Task: estimate the PBEsol at r²SCAN's lattice result for the H_i–In_Ga center in wurtzite gallium nitride (Cs-symmetric defect, net charge -1).
Answer: mean distance from H to 2 Ga neighbours (for the defect's H, 72-site cell, one k-point) 1.854 Å